Computed values

substitutional F at the O site in a-InGaZnO with In:Ga:Zn = 1:2:1, O site, originally CN = 3 with r(O–Ga) = 1.85, 1.86 Å and r(O–In) = 2.22 Å / HSE (remark: a learned potential made the glass; not checked against measurements; one site in one model) / (+/-) thermodynamic transition level below the conduction band edge: -0.56 eV
Rh(acac)(CO) adsorbed on Rh(111), acac: acetylacetonate / rev-vdW-DF2 / nearest-neighbor distance from adsorbate Rh to surface Rh: 2.45 angstrom / shortest C–Rh bond length between adsorbate and surface: 2.00 angstrom / shortest O–Rh bond length between adsorbate and surface: 2.18 angstrom / longest C–C bond in the adsorbed species: 1.51 angstrom / longest Rh-O bond length in the adsorbate: 2.15 angstrom / longest C-O bond length in the adsorbate: 1.35 angstrom
amorphous mixed oxide of indium, gallium and zinc in the atomic proportions 4:2:3, O atom (bonded to 2 In and 1 Ga; 3.39 Å from the defect) at an O vacancy holding two H (charge +2; as one H on metal and a hydroxyl; the missing O was bonded to 3 In; nearest metals In at 2.1 Å, In at 2.5 Å, Zn at 2.8 Å, In at 2.9 Å and Zn at 3.4 Å) / r²SCAN (remark: not checked against measurements; a learned potential made the glass; without the cell's charged background, about 0.2 eV higher per unit of positive charge; with the core hole its sign may differ) / initial-state O 1s binding energy relative to the average for oxygen in the defect-free film: 0.22 eV / ΔEB(O 1s, initial state) with respect to the same site in the defect-free cell: 0.10 eV
clean Ru(0001) surface, inhibitor layer of thiophene (bound by thiophene → C4H4S*), 1.57 nm² of surface per supercell / rev-vdW-DF2//r²SCAN+rVV10 (remark: r2SCAN+rVV10 missed its lab check on layers' densities and losses; a denser layer of further products may form) / ΔE_rxn per added molecule, 1.9 → 2.5 nm⁻²: -2.32 eV